| Compound | Case | Method | Remark | Result |
|---|---|---|---|---|
| α-AlF3(01-12) with an added AlF3 monomer | reaction Al* + 3 F* + 2 H(Me2amd)(g) → AlF(Me2amd)2(g) + 2 HF(g) (Me2amd = N,N'-dimethylacetamidinate) at the added Al atom (originally bonded to 5 F), 1.92 nm² cell | RPBE//r2SCAN+rVV10 | r2SCAN+rVV10 missed its lab check on which materials etch | overall reaction energy per atom removed 2.35 eV |
| hydroxylated monoclinic HfO2(-111), with 2.3 terminal OH and 2.3 bridging OH per nm² | surface Hf atom (bonded to 6 O, and to N of the adsorbate; 1.8 Å below the adsorbate-free surface's top heavy atom; one of 2 alike) beside the adsorbed product of the step O-H* + HfCp(NMe2)3 → O-Hf(C5H5)(NMe2)2* + HNMe2, coverage 0.76 per nm² | r2SCAN ΔSCF on r2SCAN+rVV10 geometries | its lab check passed, but had no case like this; its calibration, in a metal, may not carry over; the product may have lower forms; less sure for a transition metal in a compound | core-level Hf 4f7/2 binding energy (from the vacuum level of the adsorbate-free surface, calibrated to one measured line) 21.33 eV |